DFT results

We ran SG4 on BaSr5Si2O10 [Fmm2, orthorhombic] (remark: doubtful) and found that its hole mass (harmonic mean over directions) is 1.228 m_e. When BaSrCu4O4 [I-4m2] is calculated with PBEsol, the hole mass (harmonic mean over directions) is 1.343 m_e, the shear modulus (Hill average) is 24.75 GPa, the Young's modulus (Hill average) is 67.28 GPa, the highest zone-centre vibration of the computed cell is 598.1 cm⁻¹, the energy of mixing from BaCu2O2 and SrCu2O2 in the I41/amd structure is 6.736 meV/atom and the Poisson's ratio (Hill average) is 0.359.